- amorphous Si3N4 with 4.3 NH2 and 4.3 NH per nm², reaction N-H* + Hf(NMe2)4 → N-Hf(NMe2)3* + HNMe2 (Hf(NMe2)4 = tetrakis(dimethylamido)hafnium) at a full inhibitor layer of CF3COOH (bound by CF3COOH + NH2* → C2O2F3* + NH3; 3.4 per nm²), less one molecule per cell,, 1.16 nm² cell, gas at 10 Pa: transition-state theory on HSE06-D3(BJ)//r2SCAN+rVV10 (remark: not checked against measurements; its edge-sharing tetrahedra may be unusually reactive; one patch of a glass that a learned potential made; the slab has a lower form; with estimated vibrations) Arrhenius activation energy of the reaction from the adsorbed state (250 °C) 0.84 eV, log10 of the rate constant of the reaction from the adsorbed state in s⁻¹ (250 °C) 1.3, log10 of the reverse rate constant in s⁻¹ (250 °C) 12.1, log10 of the reaction probability per collision (250 °C) -11.5
- amorphous Al2O3 surface with an OH density of 7.2 nm⁻², reaction O-H* + Mo(NtBu)2(NMe2)2 → O-Mo(NtBu)2(NMe2)* + HNMe2 (Mo(NtBu)2(NMe2)2 = bis(tert-butylimido)bis(dimethylamido)molybdenum) at a full inhibitor layer of acetylacetone (enol) (bound by Hacac + OH* → C5H7O2* + H2O; 3.6 per nm²), 1.11 nm² slab cell, gas phase at 10 Pa: transition-state theory on optB88-vdW//r2SCAN+rVV10 (remark: not checked against measurements; a surface atom is drawn up, over an unknown barrier; an unconfirmed saddle; crowded by its periodic images; one patch of a glass that a learned potential made; the slab has a lower form; with estimated vibrations) Arrhenius activation energy of the reaction from the adsorbed state (250 °C) 1.44 eV, log10 of the rate constant of the reaction from the adsorbed state in s⁻¹ (250 °C) -3.8
- methylated amorphous SiO2 (a model of SiOCH), with 2.8 Si-CH3 and 1.4 OH per nm², reaction C-H* + RuO4 → C-(RuO4·H)*, 1.45 nm² cell, gas at 10 Pa: transition-state theory on rev-vdW-DF2//r2SCAN+rVV10 (remark: this method missed its lab check on sticking probabilities; a lower, reacted state exists; one patch of a glass that a learned potential made; the slab may have a lower form) Arrhenius activation energy of the reaction from the adsorbed state (250 °C) 1.19 eV, log10 of the rate constant of the reaction from the adsorbed state in s⁻¹ (250 °C) 0.0, log10 of the reverse rate constant in s⁻¹ (250 °C) -3.9, log10 of the reaction probability per collision (250 °C) -11.9
- hydroxylated monoclinic ZrO2(-111), with 4.5 bridging OH per nm², reaction O-H* + Mo(NtBu)2(NMe2)2 → O-Mo(NtBu)2(NMe2)* + HNMe2 (Mo(NtBu)2(NMe2)2 = bis(tert-butylimido)bis(dimethylamido)molybdenum), 1.33 nm² cell, gas at 10 Pa: transition-state theory on HSE06-D3(BJ)//r2SCAN+rVV10 (remark: r2SCAN+rVV10 missed its lab check on sticking probabilities; a lower path may exist; includes a rearrangement of the surface) Arrhenius activation energy of the reaction from the adsorbed state (250 °C) 0.75 eV, log10 of the rate constant of the reaction from the adsorbed state in s⁻¹ (250 °C) 5.9
- clean TiN(100), reaction MoO2Cl2 → MoO2Cl2* (between the inhibitors) at a full inhibitor layer of benzotriazole (bound by benzotriazole → C6H4N3* + ½ H2; 5.0 per nm²), less one molecule per cell,, 1.78 nm² slab cell, gas phase at 10 Pa: transition-state theory on r2SCAN+rVV10 (remark: not checked against measurements; from a constrained structure, not a true saddle; its electronic state is in doubt; the top may be a constrained point on the way into the layer; with estimated vibrations) Arrhenius activation energy of the reaction from the adsorbed state (400 °C) 0.99 eV, log10 of the prefactor of the reaction from the adsorbed state in s⁻¹ (400 °C) 10.9, log10 of the rate constant of the reaction from the adsorbed state in s⁻¹ (400 °C) 3.5
- amorphous HfO2 surface with an OH density of 6.7 nm⁻², reaction O-H* + MoCl5 → O-MoCl4* + HCl at a full inhibitor layer of (dimethylamino)trimethylsilane (bound by SiMe3(NMe2) + H* → SiC3H9* + C2H7N; 2.5 per nm²), less one molecule per cell,, 1.19 nm² slab cell, gas phase at 10 Pa: transition-state theory on rev-vdW-DF2//r2SCAN+rVV10 (remark: not checked against measurements; from a constrained structure, not a true saddle; one patch of a glass that a learned potential made; the true top may be higher; with estimated vibrations) Arrhenius activation energy of the reaction from the adsorbed state (400 °C) 1.80 eV, log10 of the rate constant of the reaction from the adsorbed state in s⁻¹ (400 °C) -0.3, log10 of the reaction probability per collision (400 °C) -6.2
- clean Ru(0001), reaction Ta(NMe2)5 → C10H29N5Ta* + H* (by C-H scission; Ta(NMe2)5 = pentakis(dimethylamido)tantalum) at a full inhibitor layer of (dimethylamino)trimethylsilane (bound by SiMe3(NMe2) → SiC5H14N* + ½ H2; 1.9 per nm²), less one molecule per cell,, 1.57 nm² slab cell, gas phase at 10 Pa: transition-state theory on optB88-vdW//r2SCAN+rVV10 (remark: not checked against measurements; with estimated vibrations) Arrhenius activation energy of the reaction from the adsorbed state (250 °C) 0.50 eV, log10 of the rate constant of the reaction from the adsorbed state in s⁻¹ (250 °C) 4.7, log10 of the reverse rate constant in s⁻¹ (250 °C) 6.2, log10 of the reaction probability per collision (250 °C) -1.0
- H/Si(100)-(2×1) at one H per dimer atom, reaction Mo(MeCp)(CO)2(NO) → Mo(MeCp)(CO)(NO)* + CO (Mo(MeCp)(CO)2(NO) = dicarbonyl(methylcyclopentadienyl)(nitrosyl)molybdenum), 1.18 nm² slab cell, gas phase at 10 Pa: transition-state theory on ωB97M-V//r2SCAN+rVV10 (remark: r2SCAN+rVV10 missed its lab check on sticking probabilities) Arrhenius activation energy of the reaction from the adsorbed state (250 °C) 1.51 eV, log10 of the rate constant of the reaction from the adsorbed state in s⁻¹ (250 °C) -1.8, log10 of the reverse rate constant in s⁻¹ (250 °C) 1.6, log10 of the reaction probability per collision (250 °C) -13.8
- clean Cu(111), reaction MoO2Cl2 → MoO2Cl* + Cl* at a full inhibitor layer of acetylacetone (enol) (bound by Hacac → C5H7O2* + ½ H2; 2.7 per nm²), 1.48 nm² slab cell, gas phase at 10 Pa: transition-state theory on optB88-vdW//r2SCAN+rVV10 (remark: not checked against measurements; from a constrained structure, not a true saddle; the adsorbed precursor is ionized, so this holds only at about one per cell; the inhibitors move aside, over an unknown barrier; the top may be a constrained point on the way into the layer; with estimated vibrations) Arrhenius activation energy of the reaction from the adsorbed state (400 °C) 0.16 eV, log10 of the rate constant of the reaction from the adsorbed state in s⁻¹ (400 °C) 11.0, log10 of the forward rate per site in s⁻¹, ignoring the reverse reaction (400 °C) 3.0
- bare W(110), reaction [C2H3O2]* + HfCp2Me2 → Me* + [C2H3O2]Hf(C5H5)2Me* (HfCp2Me2 = bis(cyclopentadienyl)dimethylhafnium) at a full inhibitor layer of acetic acid (bound by AcOH → C2H3O2* + ½ H2; 7.4 per nm²), less one molecule per cell,, 1.48 nm² cell, gas at 10 Pa: transition-state theory on rev-vdW-DF2//r2SCAN+rVV10 (remark: not checked against measurements; from a constrained structure, not a true saddle; with estimated vibrations) Arrhenius activation energy of the reaction from the adsorbed state (250 °C) 3.88 eV, log10 of the rate constant of the reaction from the adsorbed state in s⁻¹ (250 °C) -27.4, log10 of the reaction probability per collision (250 °C) -42.4
- clean Mo(110), reaction Ru(tmm)(CO)3 → Ru(tmm)(CO)2* + CO* (Ru(tmm)(CO)3 = tricarbonyl(trimethylenemethane)ruthenium) at a full inhibitor layer of butanethiol (bound by BuSH → C4H9S* + ½ H2; 5.9 per nm²), 1.54 nm² slab cell, gas phase at 10 Pa: transition-state theory on rev-vdW-DF2//r2SCAN+rVV10 (remark: not checked against measurements; from a constrained structure, not a true saddle; the inhibitors move aside, over an unknown barrier; with estimated vibrations) Arrhenius activation energy of the reaction from the adsorbed state (250 °C) 3.38 eV, log10 of the rate constant of the reaction from the adsorbed state in s⁻¹ (250 °C) -21.7, log10 of the reaction probability per collision (250 °C) -37.5
- amorphous Ta2O5 with 4.7 OH per nm², carrying the product of O-H* + Ru(dmbd)(CO)3 → O-Ru(CO)3(dmbd·H)*, reaction Ru(CO)3(dmbd·H)* + H2 → RuH(CO)3* + dmbd·H2, 1.27 nm² slab cell, gas phase at 10 Pa: transition-state theory on rev-vdW-DF2//r2SCAN+rVV10 (remark: not checked against measurements; a higher saddle may lie on the way; one patch of a glass that a learned potential made; the precursor's own reaction is doubtful; the slab has a lower form) Arrhenius activation energy of the reaction from the adsorbed state (250 °C) 0.83 eV, log10 of the rate constant of the reaction from the adsorbed state in s⁻¹ (250 °C) 2.6, log10 of the reverse rate constant in s⁻¹ (250 °C) 6.5, log10 of the reaction probability per collision (250 °C) -9.8